Task: estimate the transition-state theory on optB88-vdW//r2SCAN+rVV10 result for the reaction O-H* + HfCp2Me2 → O-Hf(C5H5)2Me* + CH4 (HfCp2Me2 = bis(cyclopentadienyl)dimethylhafnium) on amorphous SiO2 with 4.1 OH per nm² (1.45 nm² cell, gas at 10 Pa) (remark: r2SCAN+rVV10 missed its lab check on sticking probabilities; a lower path may exist; one patch of a glass that a learned potential made; the slab has a lower form).
Answer: Arrhenius activation energy of the surface reaction starting from the adsorbed state at 250 °C 0.30 eV, log10 of the rate constant from the adsorbed state in s⁻¹ at 250 °C 9.5, log k_b (base 10, backward reaction, s⁻¹) at 250 °C -7.1 and log10 of the reactive sticking probability at 250 °C 0.0

Q: What does transition-state theory on r2SCAN+rVV10 give for the reaction N-H* + Hf(NMe2)4 → N-Hf(NMe2)3* + HNMe2 (Hf(NMe2)4 = tetrakis(dimethylamido)hafnium) on amorphous Si₃N₄ bearing 4.3 fluorine atoms and 4.3 NH groups per square nanometer (10 Pa gas pressure, 1.16 nm² cell) (remark: this method missed its lab check on sticking probabilities; crowded by its periodic images; its edge-sharing tetrahedra may be unusually reactive; one patch of a glass that a learned potential made; the slab has a lower form; with estimated vibrations)?
A: The Arrhenius activation energy of the surface reaction starting from the adsorbed state at 250 °C is 0.45 eV, the log10 of the frequency factor for reaction of the adsorbed molecule in s⁻¹ at 250 °C is 12.0, the log10 of the rate constant from the adsorbed state in s⁻¹ at 250 °C is 7.6, the log k_b (base 10, backward reaction, s⁻¹) at 250 °C is 3.7 and the log10 of the reactive sticking probability at 250 °C is -2.4.